Simulation summary

crystal, system, theory, work function [eV]
Ta₂WMo₆, "(100) film, thickness: approx. 12 Å, indexing: ordered cell, substitution: Co for outermost Mo", HSE06, 4.43